DFT results

When NbNi2 in I4/mmm is calculated with MACE-MPA-0 (machine-learned potential), the modulus of rigidity (Hill average) is 73.87 GPa, the E_VRH is 195.8 GPa, the C11 is 216.6 GPa, the C12 is 184.8 GPa, the C13 is 125.0 GPa and the C33 is 397.3 GPa. We ran GGA-PBEsol on Pr₂Sn₂O₅S₂ in I4/mmm and found that its mean density of states in a window of roughly ±0.4 eV centred on E_F is 1.073 states/eV per atom, its spin polarization near E_F is 96.63 % and its max. atomic spin moment m_s is 1.868 μB.